r2SCAN+rVV10 run on C13H10CrO5S (P-1) finished: minimum hydrogen–carbon bond distance d_min = 1.08 Å, minimum carbon–oxygen bond distance d_min = 1.15 Å, nearest-neighbour C–C distance = 1.38 Å, minimum carbon–sulfur bond distance d_min = 1.76 Å, minimum chromium–carbon bond distance d_min = 1.82 Å
r²SCAN run on Pt2NbTi5 (#115) finished: minimum titanium–niobium bond distance d_min = 2.50 Å, nearest-neighbour Ti–Ti distance = 2.54 Å, minimum titanium–platinum bond distance d_min = 2.79 Å
r2SCAN+rVV10 run on TbO2H2Br (#11) finished: minimum oxygen–hydrogen bond distance d_min = 0.97 Å, minimum terbium–oxygen bond distance d_min = 2.33 Å, minimum hydrogen–bromine bond distance d_min = 2.57 Å
r²SCAN run on GaAu2BaSi (#129) finished: minimum gold–silicon bond distance d_min = 2.56 Å, minimum gold–gallium bond distance d_min = 2.68 Å, minimum barium–gold bond distance d_min = 3.46 Å
r²SCAN run on Zn2V3C (#213) finished: minimum vanadium–carbon bond distance d_min = 2.05 Å, nearest-neighbour Zn–Zn distance = 2.43 Å
r2SCAN+rVV10 run on Y3Te2S2 (C2/m) finished: minimum yttrium–sulfur bond distance d_min = 2.78 Å, minimum yttrium–tellurium bond distance d_min = 2.99 Å
r²SCAN run on GaTa4SiC2 (#187) finished: minimum tantalum–carbon bond distance d_min = 2.18 Å, minimum tantalum–silicon bond distance d_min = 2.63 Å, minimum tantalum–gallium bond distance d_min = 2.80 Å
r2SCAN+U run on Mn(SO4)2 (manganese disulfate) (#146) finished: minimum sulfur–oxygen bond distance d_min = 1.41 Å, minimum manganese–oxygen bond distance d_min = 1.87 Å
r2SCAN+rVV10 run on La3N2Br3 (Cmcm) finished: minimum lanthanum–nitrogen bond distance d_min = 2.34 Å, minimum lanthanum–bromine bond distance d_min = 2.99 Å
r²SCAN run on La6AtO12 (R-3) finished: minimum astatine–oxygen bond distance d_min = 2.11 Å, minimum lanthanum–oxygen bond distance d_min = 2.35 Å
r²SCAN run on Na2GdYO4 (I-4m2) finished: minimum yttrium–oxygen bond distance d_min = 2.27 Å, minimum gadolinium–oxygen bond distance d_min = 2.33 Å, minimum sodium–oxygen bond distance d_min = 2.33 Å
r2SCAN+rVV10 run on Y6AsP2Te3 (C2/m) finished: minimum yttrium–phosphorus bond distance d_min = 2.80 Å, minimum yttrium–arsenic bond distance d_min = 2.85 Å, minimum yttrium–tellurium bond distance d_min = 3.10 Å
r²SCAN run on PdSr8Ge2 (#12) finished: minimum strontium–germanium bond distance d_min = 3.16 Å, minimum strontium–palladium bond distance d_min = 3.24 Å
r2SCAN+rVV10 run on Sn2InAcBr8 (#2) finished: minimum tin–bromine bond distance d_min = 2.71 Å, minimum actinium–bromine bond distance d_min = 3.03 Å, minimum indium–bromine bond distance d_min = 3.20 Å
r²SCAN run on Rh5TiCa2B2 (#127) finished: minimum rhodium–boron bond distance d_min = 2.20 Å, minimum titanium–rhodium bond distance d_min = 2.69 Å, minimum calcium–boron bond distance d_min = 2.76 Å
r²SCAN run on AgLa4LiO8 (#65) finished: minimum silver–oxygen bond distance d_min = 2.01 Å, minimum lithium–oxygen bond distance d_min = 2.06 Å, minimum lanthanum–oxygen bond distance d_min = 2.39 Å
r²SCAN run on KPb4O8 (Cm) finished: minimum lead–oxygen bond distance d_min = 2.15 Å, minimum potassium–oxygen bond distance d_min = 2.96 Å
r2SCAN+rVV10 run on CuPt3Ba8 (#166) finished: minimum barium–platinum bond distance d_min = 3.10 Å, minimum barium–copper bond distance d_min = 3.20 Å
r²SCAN run on IrInS (#31) finished: minimum iridium–sulfur bond distance d_min = 2.32 Å, minimum indium–iridium bond distance d_min = 2.56 Å
r²SCAN run on Ag4Sr3Si2 (#12) finished: minimum silver–silicon bond distance d_min = 2.50 Å, minimum strontium–silver bond distance d_min = 3.28 Å
r2SCAN+U run on TiNiTeO6 (#163) finished: minimum tellurium–oxygen bond distance d_min = 1.93 Å, minimum titanium–oxygen bond distance d_min = 1.97 Å, minimum nickel–oxygen bond distance d_min = 2.14 Å
r2SCAN+rVV10 run on HoNaCl4 (#13) finished: minimum holmium–chlorine bond distance d_min = 2.53 Å, minimum sodium–chlorine bond distance d_min = 2.72 Å
r2SCAN+rVV10 run on BiAcK2Te4 (#10) finished: minimum bismuth–tellurium bond distance d_min = 3.19 Å, minimum actinium–tellurium bond distance d_min = 3.31 Å, minimum potassium–tellurium bond distance d_min = 3.47 Å
r2SCAN+rVV10 run on C14H10CdO6 (#13) finished: minimum hydrogen–oxygen bond distance d_min = 0.98 Å, minimum hydrogen–carbon bond distance d_min = 1.08 Å, minimum carbon–oxygen bond distance d_min = 1.26 Å, nearest-neighbour C–C distance = 1.38 Å, minimum cadmium–oxygen bond distance d_min = 2.23 Å
r2SCAN+rVV10 run on RbCs11O3 (#31) finished: minimum cesium–oxygen bond distance d_min = 2.72 Å, minimum cesium–rubidium bond distance d_min = 4.94 Å
r2SCAN+rVV10 run on InTmPbCl6 (#163) finished: minimum thulium–chlorine bond distance d_min = 2.60 Å, minimum lead–chlorine bond distance d_min = 2.89 Å, minimum indium–chlorine bond distance d_min = 3.14 Å
r²SCAN run on Ru6MnSi5 (#65) finished: minimum ruthenium–silicon bond distance d_min = 2.48 Å, minimum manganese–ruthenium bond distance d_min = 2.56 Å
r²SCAN run on Rb7Au3O2 (I4/mmm) finished: minimum rubidium–oxygen bond distance d_min = 2.65 Å, minimum rubidium–gold bond distance d_min = 3.53 Å
r²SCAN run on PtY4S2 (#63) finished: minimum yttrium–sulfur bond distance d_min = 2.73 Å, minimum yttrium–platinum bond distance d_min = 2.83 Å
r²SCAN run on GaIn3Pd4Sr2 (#115) finished: minimum palladium–gallium bond distance d_min = 2.63 Å, minimum palladium–indium bond distance d_min = 2.63 Å, minimum strontium–palladium bond distance d_min = 3.42 Å
r²SCAN run on Rb6AsF12 (#148) finished: minimum arsenic–fluorine bond distance d_min = 1.74 Å, minimum rubidium–fluorine bond distance d_min = 2.69 Å
r2SCAN+rVV10 run on C5H4N2O4Zn (P21/c) finished: minimum nitrogen–hydrogen bond distance d_min = 1.03 Å, minimum carbon–hydrogen bond distance d_min = 1.08 Å, minimum carbon–oxygen bond distance d_min = 1.25 Å, minimum carbon–nitrogen bond distance d_min = 1.33 Å, minimum zinc–nitrogen bond distance d_min = 2.01 Å